According to HSE, AlIn3N2PAs in Pm has an electronic DOS in a window of about ±0.4 eV centered on the Fermi energy of 0.064 states/eV per atom, a Γ-point frequency of the computational cell's topmost phonon branch of 525.5 1/cm and a mixing energy relative to In4N2PAs and Al4N2PAs in the Pmm2 structure of 27.73 meV atom⁻¹.
At the SOGGA level, GaNi4Zr in No. 216 shows an electronic DOS in a window of about ±0.4 eV centered on the Fermi energy of 0.807 states/eV per atom.
According to LDA, Ca2Os2SiGeC in Cm has an electronic DOS in a window of about ±0.4 eV centered on the Fermi energy of 0.360 states/eV per atom.
At the GGA-PBEsol level, CdIn2Mg2Zn in No. 115 shows an electronic DOS in a window of about ±0.4 eV centered on the Fermi energy of 0.347 states/eV per atom and a Γ-point frequency of the computational cell's topmost phonon branch of 216.7 1/cm.
According to AM05, rock-salt NTi has an electronic DOS in a window of about ±0.4 eV centered on the Fermi energy of 0.404 states/eV per atom.
At the r2SCAN+SOC level, NbRh2Hg in Fmmm shows an electronic DOS in a window of about ±0.4 eV centered on the Fermi energy of 0.419 states/eV per atom.
According to r²SCAN, ZrNbN2 in P4/mmm has an electronic DOS in a window of about ±0.4 eV centered on the Fermi energy of 0.438 states/eV per atom.
At the HSE level, Al3Cd3O2SSb3 in No. 8 shows an electronic DOS in a window of about ±0.4 eV centered on the Fermi energy of 0.087 states/eV per atom.
At the rVV10 level, Co6LuScTi4 in No. 139 (at 5 GPa) shows an electronic DOS in a window of about ±0.4 eV centered on the Fermi energy of 0.877 states/eV per atom, a spin polarization P close to the Fermi level of 13.83 % and a highest spin magnetic moment among all atomic sites of 0.802 μB.
At the GGA-PBEsol level, AgInSr in No. 44 shows an electronic DOS in a window of about ±0.4 eV centered on the Fermi energy of 0.553 states/eV per atom.
According to HSE, Ge4VW in No. 12 has an electronic DOS in a window of about ±0.4 eV centered on the Fermi energy of 0.286 states/eV per atom.
According to LDA, B4NbZr in No. 51 (2 + 2 superlattice) has an electronic DOS in a window of about ±0.4 eV centered on the Fermi energy of 0.255 states/eV per atom.
At the r²SCAN level, Cu4ScTiZr6 in No. 107 shows an electronic DOS in a window of about ±0.4 eV centered on the Fermi energy of 0.690 states/eV per atom.
At the GFN1-xTB (tight binding) level, Nb2SeS3 in P-3m1 shows an electronic DOS in a window of about ±0.4 eV centered on the Fermi energy of 0.946 states/eV per atom, a Γ-point frequency of the computational cell's topmost phonon branch of 348.7 1/cm and a mixing energy relative to NbSe2 and NbS2 in the P-3m1 structure of -49.04 meV atom⁻¹.
At the LAK level, C4Ge7Sn in No. 156 (+1% uniaxial strain along [11-20], other dimensions held) shows an electronic DOS in a window of about ±0.4 eV centered on the Fermi energy of 0.125 states/eV per atom.
According to LDA, 1T-PdS2 in P-3m1 has an electronic DOS in a window of about ±0.4 eV centered on the Fermi energy of 0.343 states/eV per atom.
At the GGA-PBEsol level, Hf3Pt4V in No. 107 shows an electronic DOS in a window of about ±0.4 eV centered on the Fermi energy of 0.849 states/eV per atom and a Γ-point frequency of the computational cell's topmost phonon branch of 232.5 1/cm.
According to optB88-vdW+SOC, HfTaS2Se2 in P2/m has an electronic DOS in a window of about ±0.4 eV centered on the Fermi energy of 0.409 states/eV per atom.
According to r²SCAN, La6P2S3Se in No. 5 has an electronic DOS in a window of about ±0.4 eV centered on the Fermi energy of 0.452 states/eV per atom, a Γ-point frequency of the computational cell's topmost phonon branch of 271.9 1/cm and a mixing energy relative to La3PSe2 and La3PS2 in the Immm structure of 2.877 meV atom⁻¹.
According to HSE, CoFe2Si in No. 119 has an electronic DOS in a window of about ±0.4 eV centered on the Fermi energy of 0.193 states/eV per atom, a spin polarization P close to the Fermi level of 23.05 % and a highest spin magnetic moment among all atomic sites of 3.177 μB.
At the r²SCAN level, CaGa3LiRu in No. 160 shows an electronic DOS in a window of about ±0.4 eV centered on the Fermi energy of 0.482 states/eV per atom, a Γ-point frequency of the computational cell's topmost phonon branch of 347.8 1/cm and a mixing energy relative to Ca2RuGa3 and Li2RuGa3 in the R-3m structure of 0.275 meV atom⁻¹.
At the optPBE-vdW level, Ga3HfRh6Zr2 in No. 71 shows an electronic DOS in a window of about ±0.4 eV centered on the Fermi energy of 0.331 states/eV per atom.
At the GGA-PBEsol level, anti-NiAs-type HMo shows an electronic DOS in a window of about ±0.4 eV centered on the Fermi energy of 0.478 states/eV per atom and a Γ-point frequency of the computational cell's topmost phonon branch of 1107 1/cm.
According to r2SCAN+D3(BJ), TaWTi2S8 in P3m1 has an electronic DOS in a window of about ±0.4 eV centered on the Fermi energy of 0.354 states/eV per atom.
At the HSE level, Ca3Cu2O5 in No. 71 shows an electronic DOS in a window of about ±0.4 eV centered on the Fermi energy of 0.153 states/eV per atom.
According to AM05, Mo9NbW2 in No. 71 (+1.5% biaxial strain in the (010) plane) has an electronic DOS in a window of about ±0.4 eV centered on the Fermi energy of 0.589 states/eV per atom.
According to HISS, CuPt-type AgPd has an electronic DOS in a window of about ±0.4 eV centered on the Fermi energy of 0.290 states/eV per atom.
According to SOGGA, AuCd3Rh2Zn6 in No. 107 has an electronic DOS in a window of about ±0.4 eV centered on the Fermi energy of 0.304 states/eV per atom.
According to WC, In5AlN3P3 in P3m1 (+3.6% shear strain between [0001] and [1-100]) has an electronic DOS in a window of about ±0.4 eV centered on the Fermi energy of 0.068 states/eV per atom, an energy relative to the unstrained structure of 2.288 meV atom⁻¹ and a shear stress σ_s of 1.034 GPa.
At the GGA-PBEsol level, Ca4Cu3AuGa2 in Cm shows an electronic DOS in a window of about ±0.4 eV centered on the Fermi energy of 0.515 states/eV per atom, a shear modulus (VRH average) of 28.30 GPa, an isotropic Young's modulus in the Voigt–Reuss–Hill (VRH) scheme of 73.32 GPa, a Γ-point frequency of the computational cell's topmost phonon branch of 213.7 1/cm, a mixing energy relative to Ca2Cu2Ga and Ca2Au2Ga in the Immm structure of -7.663 meV atom⁻¹ and a Poisson's ratio (Voigt–Reuss–Hill average) of 0.295.
At the LDA level, GeIrSe4 in No. 2 shows an electronic DOS in a window of about ±0.4 eV centered on the Fermi energy of 0.605 states/eV per atom.
At the rVV10 level, Ga2GeSb2Te7 in No. 164 (on the lattice of Sc2GeSb2Te7) (remark: doubtful) shows an electronic DOS in a window of about ±0.4 eV centered on the Fermi energy of 0.398 states/eV per atom.